DFT results

According to r2SCAN meta-GGA, monoclinic ordered Cs<sub>0.5</sub>K<sub>1.5</sub>CdPb in Pm has an electron effective mass m<sub>n</sub>* (density of states) of 0.56 m0, a N<sub>c</sub> at 300 K of 1e+19 cm^-3, an energy of the next conduction band above the lowest one of 0.40 eV, a hole effective mass m<sub>p</sub>* of 1.3 m0, a valence-band density-of-states effective mass of 2.3 m0 and a valence band effective density of states N<sub>v</sub> at 300 K of 8.5e+19 cm^-3. At the r²SCAN+rVV10 shifted to the HSE06 gap level, triclinic Br4 H1 Pu1 in P-1 shows an index of refraction at 589 nm for light polarized 21° from the c-axis of 1.79, a real part of the refractive index at 589 nm with the electric field 46° off the a axis of 1.84 and an index of refraction at 46° to the b-axis for a wavelength of 589 nm of 1.97. At the r2SCAN meta-GGA level, ZrAgZn10 in Pmmm shows a σ<sub>abs</sub>/V for a small spherical nanoparticle in water at λ = 400–700 nm of 9.2 μm²/μm³ and a σ<sub>abs</sub>/V for a small spherical nanoparticle in water at λ = 700–1350 nm of 5.0 μm²/μm³. At the r2SCAN meta-GGA level, tetragonal Ca2 Ga1 P2 Rh5 in P4/mbm shows a calculated E<sub>gap</sub> of 0.0 eV. At the r2SCAN meta-GGA level, Ir2P in Fm-3m shows an intensity reflection coefficient at 450 nm of 44 %, an intensity reflection coefficient at 550 nm of 33 %, an intensity reflection coefficient at 633 nm of 32 % and an intensity reflection coefficient at 650 nm of 38 %. At the r2SCAN meta-GGA level, monoclinic Au2 Cd3 Cs2 in C2/m shows a worst-axis ρ<sub>0λ</sub> of 86.3 ×10⁻¹⁶ Ω m². At the r2SCAN meta-GGA level, La8PdIn2 in Immm shows a ħω_p (intraband, unscreened) of 2.36 eV, a lowest bare plasma energy over all polarisations of 2.10 eV, a lowest bulk plasmon energy of 10.40 eV, a Q<sub>LSP</sub> (−ε′/ε″) at 633 nm of 0.36, a solar absorptance at zero transmittance of 36 % and a VLT (10 nm film) of 23 %. At the r²SCAN+U level, monoclinic Fe1 La1 Ni1 O6 Zn1 in Cm shows a volume of 11 Å³ per atom. At the r2SCAN meta-GGA level, hexagonal In4 Mg7 in P-6m2 shows a spectral width of the hyperbolic regime of 0.00 eV and a mean interband ε″ (800–2500 nm) of 35. At the r²SCAN+rVV10 level, trigonal Ac2 Cl2 Si1 in P-3m1 shows a mean Bader atomic volume of actinium of 27.1 Å^3, a mean Bader atomic volume of silicon of 42.0 Å^3 and a mean Bader atomic volume of chlorine of 30.0 Å^3. At the r2SCAN meta-GGA level, tetragonal Pt5 Ta4 Zn1 in P4/mmm shows a Ta 5d projected DOS at the Fermi level (states/eV per Ta atom) of 0.57, a Pt 5d projected DOS at the Fermi level (states/eV per Pt atom) of 0.22 and a Zn 3d projected DOS at the Fermi level (states/eV per Zn atom) of 0.005. According to r2SCAN meta-GGA, rhombohedral Ba1 Cu1 Ni1 Rh1 in R3m has a real relative permittivity (n² − k²) at 633 nm of -1.2 and a dielectric loss factor ε″ at 633 nm wavelength of 18.